First-principles data

Calculations on B on Be's site in wurtzite BeO (P63mc) (charge -1, Cs symmetry) with PBEsol at r2SCAN's lattice yield a mean distance from B to 3 O neighbours (for the defect's B) of 1.536 Å.